DFT results

optB88-vdW//rev-vdW-DF2 run on Mo(CH3)Cl3* → MoCl3* + CH3* on Mo(111) (remark: the same calculation in rev-vdW-DF2 missed its lab check; only an estimate, as no saddle converged; further bonds break past the saddle; the top lies below the separated reactants or products) finished: activation energy from the adsorbed reactant = -0.02 eV
rev-vdW-DF2 run on the reaction CH3OH* → CH3* + OH* on Al-terminated Al3Ti(110) (remark: this method missed its lab check) finished: activation energy from the adsorbed reactant = 1.13 eV, apparent activation barrier, referenced to the gas-phase reactant = 0.44 eV